DFT results

Task: estimate the HISS result for La₃Cu (100) [No. 44] (slab thickness = 7.2 Å).
Answer: work function 2.89 eV

Q: What does HSE03+SOC give for TiPt₂ (010) [No. 71] (slab thickness = 7.5 Å)?
A: The work function is 4.58 eV.

Task: estimate the r2SCAN+SOC result for the (110) surface of Nb4VC5 [C2/m] (5.9 Å film).
Answer: work function 3.69 eV

Task: estimate the DFT-HSE06 result for Heusler TiFe₂Si (110) (slab thickness = 8.0 Å).
Answer: work function 4.19 eV

Q: What does DFT-r2SCAN give for CaPtAl (100) [No. 62] (slab thickness = 14.2 Å)?
A: The work function is 4.09 eV.

Task: estimate the r2SCAN+SOC result for the (11-20) surface of RbWCl6 [R-3m] (14.2 Å film).
Answer: work function 5.38 eV

Q: What does DFT-r2SCAN give for Sc₄ZrRh (110) [No. 12] (slab thickness = 12.6 Å)?
A: The work function is 3.02 eV.

Q: What does DFT-HSE06 give for the (101) surface of Ba4SnP [P4/mmm] (13.7 Å film)?
A: The work function is 1.67 eV.

Task: estimate the optB88-vdW result for Mg₂LaPd₂ (100) [No. 139] (slab thickness = 8.2 Å).
Answer: work function 3.63 eV

Q: What does r2SCAN+rVV10 give for BaNiRuGe₂ (100) [No. 119] (slab thickness = 6.1 Å) (remark: doubtful)?
A: The work function is 3.41 eV.

Task: estimate the DFT-r2SCAN result for Ti₂NbPt₃ (001) [No. 74] (slab thickness = 11.8 Å).
Answer: work function 4.30 eV

Q: What does DFT (LDA) give for YHf₄Ru₅ (110) [No. 123] (slab thickness = 6.9 Å)?
A: The work function is 4.15 eV.

Q: What does DFT-HSE06 give for SrNi₄Ga₂ (101) [No. 140] (slab thickness = 5.2 Å)?
A: The work function is 3.08 eV.

Q: What does r2SCAN+rVV10 give for Au₂Cu₃ (0001) [No. 166] (slab thickness = 7.1 Å) (remark: doubtful)?
A: The work function is 4.76 eV.

Task: estimate the mBEEF result for the (101) surface of TiW4 [I4/m] (8.6 Å film).
Answer: work function 3.98 eV

Q: What does DFT-HSE06 give for MgY₃Pd₂CuAl₂ (110) [No. 38] (slab thickness = 5.7 Å)?
A: The work function is 3.23 eV.